Computed values

GaBP2 (space group R3m, No. 160), -1% biaxial strain in the (0001) plane | HSE06@PBE | calculated band gap E_g 1.0 eV
IrPtNi6Si8 (space group Pm, No. 6) | PBEsol | N(E) within ~0.4 eV of E_F 0.279 states/eV per atom
Ca2MgH4P2O10 (space group P-1, No. 2), +1% biaxial strain in the (001) plane | PBEsol (remark: doubtful) | hole eff. mass (directional harmonic avg.) 3.073 m_e
ordered In0.5Ga0.5Se0.5Te0.5 (space group P-6m2, No. 187), +0.5% biaxial strain in the (0001) plane | PBE+D3(BJ) | E_strain 0.264 meV/atom | mean biaxial stress (tension positive) 0.376 GPa